{"formula": "ZrNbCoSi₂", "sg": "I-4m2", "xc": "SevenNet-l3i5 (machine-learned potential)", "C44 [GPa]": 54.54, "Poisson's ratio (Hill)": 0.364, "longitudinal sound velocity v_l (polycrystalline) [km s⁻¹]": 5.992, "aggregate shear-wave velocity V_S [km s⁻¹]": 2.769, "θ_D from the mean sound velocity [K]": 369.6}
{"formula": "NiAlPb", "sg": "F-43m", "xc": "r2SCAN", "C44 [GPa]": 35.44, "Poisson's ratio (Hill)": 0.317, "longitudinal sound velocity v_l (polycrystalline) [km s⁻¹]": 4.039, "aggregate shear-wave velocity V_S [km s⁻¹]": 2.090, "θ_D from the mean sound velocity [K]": 263.9}
{"formula": "ScAl₃S₄F₄", "sg": "P3m1", "case": "on the lattice of Al3GaS4F4", "xc": "SevenNet-0+D3(BJ) (machine-learned potential)", "C44 [GPa]": 2.44, "Poisson's ratio (Hill)": 0.396}
{"formula": "Co₂WSi₃", "sg": "P-4m2", "xc": "SOGGA", "C44 [GPa]": 100.9, "Poisson's ratio (Hill)": 0.285, "longitudinal sound velocity v_l (polycrystalline) [km s⁻¹]": 6.780, "aggregate shear-wave velocity V_S [km s⁻¹]": 3.715, "θ_D from the mean sound velocity [K]": 521.5}
{"formula": "LuAl2Ga6", "sg": "P6/mmm", "xc": "SevenNet-0 (machine-learned potential)", "C44 [GPa]": 8.35, "Poisson's ratio (Hill)": 0.466}
{"formula": "InAl3Te4", "sg": "P63mc", "xc": "MACE-MPA-0+D3(BJ) (machine-learned potential)", "C44 [GPa]": 9.01, "Poisson's ratio (Hill)": 0.270}
{"formula": "Rh5GaAs", "sg": "P4/mmm", "xc": "PET-OMat-S (machine-learned potential)", "C44 [GPa]": 91.92, "Poisson's ratio (Hill)": 0.331, "longitudinal sound velocity v_l (polycrystalline) [km s⁻¹]": 5.301, "aggregate shear-wave velocity V_S [km s⁻¹]": 2.663, "θ_D from the mean sound velocity [K]": 361.1}
{"formula": "Fe7Cu", "sg": "Fm-3m", "xc": "PBEsol", "remark": "doubtful", "C44 [GPa]": 189.3, "max. atomic spin moment m_s [μB]": 2.057, "Poisson's ratio (Hill)": 0.257, "longitudinal sound velocity v_l (polycrystalline) [km s⁻¹]": 6.480, "aggregate shear-wave velocity V_S [km s⁻¹]": 3.705, "θ_D from the mean sound velocity [K]": 559.5}
{"formula": "MgIn₂SiSe₆", "sg": "R-3", "xc": "SevenNet-l3i5 (machine-learned potential)", "C44 [GPa]": 15.62, "Poisson's ratio (Hill)": 0.311, "longitudinal sound velocity v_l (polycrystalline) [km s⁻¹]": 3.742, "aggregate shear-wave velocity V_S [km s⁻¹]": 1.958, "θ_D from the mean sound velocity [K]": 225.8}
{"formula": "LaMnAl₆", "sg": "P4/mmm", "xc": "HSE06", "remark": "doubtful", "C44 [GPa]": 39.85, "Poisson's ratio (Hill)": 0.264, "longitudinal sound velocity v_l (polycrystalline) [km s⁻¹]": 5.785, "aggregate shear-wave velocity V_S [km s⁻¹]": 3.275, "θ_D from the mean sound velocity [K]": 400.3}
{"formula": "BaCo2Si", "sg": "P63/mmc", "xc": "r2SCAN", "remark": "doubtful", "C44 [GPa]": 8.51, "Poisson's ratio (Hill)": 0.329, "longitudinal sound velocity v_l (polycrystalline) [km s⁻¹]": 4.631, "aggregate shear-wave velocity V_S [km s⁻¹]": 2.337, "θ_D from the mean sound velocity [K]": 283.5}
{"formula": "CaIn₂BaCl₆", "sg": "R3", "xc": "PET-OMAD-S (machine-learned potential)", "C44 [GPa]": 8.58, "Poisson's ratio (Hill)": 0.378, "longitudinal sound velocity v_l (polycrystalline) [km s⁻¹]": 2.853, "aggregate shear-wave velocity V_S [km s⁻¹]": 1.264, "θ_D from the mean sound velocity [K]": 132.8}